| crystal | symmetry | functional | V/N [Å³ per atom] |
|---|---|---|---|
| UFeAl | P-62m | r²SCAN | 17.3 |
| CsVF4 | P4/mmm | r2SCAN+U | 17.0 |
| AgHgMnI5 | P21 | r2SCAN+rVV10 | 35.5 |
| orthorhombic YAl | Cmcm, #63 | GGA-PBE | 24.8 |